Computed values

According to rev-vdW-DF2, Cl(ads) on the (Co,Si)-terminated (110) face of CoSi2 (Cl coverage 1.2 atoms/nm², lowest-energy site) has a Cl vibrational frequency (lowest of three modes, frozen lattice) of 107 cm-1, a middle of the three vibrational frequencies of Cl (host atoms fixed) of 123 cm-1 and a ν_max(Cl) (highest of 3 modes, fixed host) of 249 cm-1.
According to r²SCAN, an additional Cl atom in a-Ir45Ta55 (one supercell, lowest-energy site, Ta at 2.41, 2.43, 2.44, 2.55 and 2.67 Å) (remark: a most stable site has a host atom moved to another place, and a lower one may have been missed; a learned potential made the glass) has a Cl vibrational frequency (frozen host, lowest of three modes) of 223 cm-1, a Cl vibrational frequency (host atoms fixed, middle of three modes) of 293 cm-1 and a chlorine vibrational wavenumber in the fixed host (highest of three modes) of 360 cm-1.
According to rev-vdW-DF2, chemisorbed Cl on stepped Ru(10-15) (Cl coverage 1.0 atoms/nm², lowest-energy site) has a Cl vibrational frequency (lowest of three modes, frozen lattice) of 62 cm-1, a middle of the three vibrational frequencies of Cl (host atoms fixed) of 151 cm-1 and a ν_max(Cl) (highest of 3 modes, fixed host) of 271 cm-1.
According to r²SCAN, an extra Cl atom in amorphous W64B20N16 (in one cell, at the most stable site, with nearby atoms W 2.40, W 2.47, W 2.48, N 2.72, W 2.77 Å away) (remark: a most stable site has a host atom moved to another place, and a lower one may have been missed; a learned potential made the glass) has a Cl vibrational frequency (frozen host, lowest of three modes) of 205 cm-1, a Cl vibrational frequency (host atoms fixed, middle of three modes) of 298 cm-1 and a chlorine vibrational wavenumber in the fixed host (highest of three modes) of 374 cm-1.